Calculated properties

clean Ru(0001), reaction HfCp(NMe2)3 → C11H22HfN3* + H* (by C-H scission; HfCp(NMe2)3 = (cyclopentadienyl)tris(dimethylamido)hafnium) at a full inhibitor layer of trimethoxy(propyl)silane (bound by Si(nPr)(OMe)3 → SiC6H15O3* + ½ H2; 1.9 per nm²), 1.57 nm² surface unit cell, gas-phase pressure of 10 Pa by transition-state theory on rev-vdW-DF2//r²SCAN+rVV10 (remark: not checked against measurements; an unconfirmed saddle; the inhibitors move aside, over an unknown barrier; with estimated vibrations) => Arrhenius E_a of the reaction from the adsorbed state at 250 °C 1.66 eV, decadic logarithm of the rate coefficient in s⁻¹ for reaction out of the adsorbed state at 250 °C -7.7, log10(k_rev/s⁻¹) at 250 °C 8.3, log10 of the fraction of impinging molecules that react at 250 °C -21.5
Σ59 (7-13)[11-2] symmetric tilt grain boundary in CsCl-type NiAl by r2SCAN => radius of the largest empty sphere, measured to the nearest atom center 2.10 Å
diffusion of the W vacancy along the coincidence interface of tetragonal WSi2(110) with N-terminated TiN(111), matched at 4:9 surface cells, rotated by 0.2°, TiN strained by 1.2% and 0.4% by r2SCAN (remark: this method missed its lab check; an idealized interface) => migration energy along [-111] 4.46 eV, E_m in the plane, perpendicular to [-111] 7.13 eV, minimum migration barrier over directions, relative to the bulk value -1.94 eV, migration barrier in the easiest direction minus the bulk's, plus the segregation energy -4.81 eV
GaNb4S8 (space group F-43m, cubic), structure optimized with r2SCAN by PBEsol + Boltzmann transport with a constant relaxation time (remark: the same calculation in r2SCAN missed its lab check on Hall coefficients for a constant mean free path) => ordinary low-field Hall coefficient R_H at 295 K (negative for electrons) -15.6 ×10⁻¹⁰ m³/C
the gas-phase dissociative ionization e⁻ + NHSiMe3 → SiMe3 + NH⁺ + 2 e⁻, parent molecule: trimethylsilylaminyl radical by CCSD(T)//ωB97X-D3(BJ) (remark: not checked against measurements; a ground state's spin is unsure; spin-contaminated) => thermochemical threshold at 0 K 17.38 eV
reaction cyclo[CH(Si)CHCHCHCH]* → (Cp)* + Si* on Si-terminated hexagonal MoSi2(10-11) by rev-vdW-DF2 (remark: this method missed its lab check) => intrinsic activation energy of the surface step, from the adsorbed reactant 1.24 eV
gaseous W(vinyl)Cl5, name: pentachloro(vinyl)tungsten by ωB97M-V//ωB97X-D3(BJ) => W 5d AO contribution to the excess-electron MO (optimized anion) 67 %, Cl 3p AO contribution to the excess-electron MO (optimized anion) 27 %, root-mean-square radius of the excess electron's orbital at the optimized anion geometry 1.8 Å
CaTiO3 crystallized in a perovskite lattice, epitaxial (001) film fully strained on LaNiO3, P21/m phase by DD-PBE0 on r²SCAN+rVV10 geometries (remark: not checked against measurements) => calculated VBM–CBM gap 3.87 eV
the gas-phase reaction Al(dmap)(CH3)2 → Al(dmap)(CH3) + CH3, dmap: 1-dimethylamino-2-propoxide by ωB97M(2)//PBE0-D3(BJ) (remark: not checked against measurements) => Δ_rH(298 K) 368.0 kJ/mol
H_O in a-InGaZnO4 (cooling rate 270 K/ps) by r2SCAN (remark: a learned potential made the glass; not checked against measurements; leaves out levels buried in the valence band; some of its traps are shallow in r2SCAN, and may ionise in a larger cell) => standard deviation over sites of the occupied Kohn-Sham defect level, charge -1 0.36 eV
triply Si-backbonded Si dangling-bond defect with additional H close to where Si2N2O meets the (001) face of silicon, 1.0 Å from interface 2 on the Si side by HSE06 (remark: one site in one model; a lower structure may be missing; this method missed its lab check) => energy of the passivation reaction with respect to free H2 molecules, for a Fermi level at the center of the Si bandgap (negative values exothermic) -1.02 eV
C vacancy near the interface of SiO2 on 4H-SiC(11-20), 0.8 Å into the 4H-SiC from interface 2, at a site bonded to 1 O + 3 Si, Fermi level at the VBM of 4H-SiC, against graphite by HSE06 (remark: one site in one model; the defect moves or rebonds away from this site; includes a wider rearrangement of the stack; not checked against measurements) => E_form(q = 0) 0.02 eV
H-covered Ge(001)-2×1, with one B atom as the first atom's partner in its dimer, reaction H* + H* → H2(g) (recombinative desorption) at neighbouring atoms of two dimers in one row (Ge-H and Ge-H), no H on B, 2.56 nm² cell by RPBE//r²SCAN+rVV10 (remark: r2SCAN+rVV10 missed its lab check on barriers) => forward activation energy 1.36 eV, reverse activation energy from the adsorbed products 0.39 eV
gas-phase dissociative ionization e⁻ + SeH(OiPr) → SeH⁺ + OiPr + 2 e⁻ by B2GP-PLYP-D3(BJ)//ωB97X-D3(BJ) (remark: not checked against measurements) => thermochemical threshold at 0 K 11.93 eV
reaction Ir(acac)* + O* → Ir* + CH3C(O)2CHC(CH3)O* on Ir(111), acac: acetylacetonate by RPBE//rev-vdW-DF2 (remark: the saddle is only one stage's, and another may be higher; DFT didn't follow the whole path) => activation energy relative to the separately adsorbed reactants 1.60 eV
gadolinium- and scandium-doped Pca2_1 Hf0.5Zr0.5O2 with the two dopants on 6.25% and 6.25% of the cation sites respectively and 3.12% of the O sites vacant for charge compensation, at zero stress, single quasirandom Hf14Zr14Gd2Sc2O62 supercell without domain walls, tensor axes: 1 long axis, 3 along P (P = 0 in fluorite) by r2SCAN (remark: not checked against measurements; the polar phase is strongly distorted) => stiffness tensor element c44 67 GPa, stiffness tensor element c55 53 GPa, stiffness tensor element c66 86 GPa
alpha-Al2O3 (space group R-3c, rhombohedral), interstitial nitrogen atom, charge 0, spin 1/2, about C1 symmetry, nucleus: N with 1 O at 1.31 Å and 3 Al at 1.87 to 2.04 Å, part of the defect and with the most spin by HSE06 => ¹⁴N Fermi contact hyperfine constant 14.0 MHz, dipolar hyperfine coupling T of ¹⁴N (A∥ = A_iso + 2T) 27.2 MHz, ¹⁴N quadrupole coupling constant e²qQ/h -6.00 MHz, η_EFG 0.64, integrated spin magnetization in the atom's Voronoi volume 0.479 electrons, N_s↑ − N_s↓ in the atom's PAW sphere 0.011 electrons
gas-phase dissociative ionization e⁻ + SiF(NHMe) → Si(NHMe)⁺ + F + 2 e⁻ by r²SCAN-D4//ωB97X-D3(BJ) (remark: not checked against measurements) => thermochemical threshold at 0 K 13.02 eV
amorphous In-Ga-Zn oxide (In:Ga:Zn = 1:1:2), In atom (neighbours O at 2.10, 2.10, 2.27 and 2.32 Å; nearest metal Zn at 2.84 Å; 1.92 Å from the defect) with the most spin in its sphere at an O vacancy (charge +1; the missing O was bonded to 1 In and 3 Zn; nearest metals Zn at 1.9 Å, In at 1.9 Å, Zn at 2.3 Å, Zn at 2.5 Å and Zn at 3.5 Å) by r2SCAN (remark: a learned potential made the glass; this form is never the stable one in HSE06) => N_s↑ − N_s↓ in the atom's PAW sphere 0.105 electrons, atomic p spin population (PAW sphere) 0.073 electrons, local d spin magnetization in the PAW sphere 0.008 electrons
Co(CO)(NO)* → Co(NO)* + CO* on Co/Si-terminated CoSi(100) with 15.4 Si/nm² preadsorbed, surface cell area 1.17 nm² by r²SCAN+rVV10//rev-vdW-DF2 (remark: the same calculation in rev-vdW-DF2 missed its lab check on clean surfaces' barriers; the surface itself rearranges; the layer rearranges into a higher form than its reference, and a lower one may exist; the slab's lower magnetic state isn't used) => intrinsic activation energy of the surface step, from the adsorbed reactant 1.43 eV
hydrogen-terminated silicon (111) with one Si-H bond per top-layer atom, etch step (*Si)SiH2Cl + HCl(g) → *SiH + SiH2Cl2(g) (HCl breaking the last Si-Si back bond), 1.15 nm² surface cell by r²SCAN+rVV10 (remark: its k-points omit Γ, so the gap may be too wide) => bottom of the slab's unoccupied states relative to vacuum at the end of the step, with any evolved gas removed -3.62 eV
bare cubic TaN(100), distorted, surface Ta atom (bonded to 5 N, and to Si of the adsorbate; 0.6 Å below the adsorbate-free surface's top heavy atom) beside reacted SiHCl3 (split into Cl2HSi (on Ta) and Cl (on Ta)), coverage 0.65 per nm² by r²SCAN ΔSCF on r²SCAN+rVV10 geometries (remark: its lab check passed, but had no case like this; the thin slab distorts; the surface is metastable, as it has a lower form; the slab is probably too thin, so it may be 0.4 eV off; its calibration, in a metal, may not carry over; other products may be lower) => Ta 4f7/2 XPS peak position on a Fermi-referenced binding-energy scale calibrated with one measured line 23.62 eV
lutetium-doped HfO2, antipolar orthorhombic phase (Pbca), 12.5% of cation sites doped, 3.12% of oxygen sites vacant as compensation, zero external stress, random alloy modelled by one Hf28Lu4O62 SQS by r²SCAN+rVV10 (remark: not checked against measurements) => smallest pseudocubic lattice constant 5.028 Å, intermediate pseudocubic lattice parameter 5.096 Å, longest pseudocubic lattice constant 5.232 Å
reaction of liquid water with GeH(SiH3)(OH)-H (a cluster model of SiGe) that breaks the Ge-H bond, pure water, 3 explicit water molecules added, direct reaction, no adduct formed by DLPNO-CCSD(T)/CBS//B3LYP-D4 plus ωB97M-V/SMD solvation (remark: this method missed its lab check) => ΔG_RC relative to isolated reactants (T = 25 °C) 19.1 kJ/mol, Gibbs energy of activation Δ‡G from separated reactants (germanium–oxygen bond formation, germanium–hydrogen bond cleavage and 3 hydrogen transfers, T = 25 °C) 181.5 kJ/mol, ΔG_PC relative to isolated reactants (T = 25 °C) 0.0 kJ/mol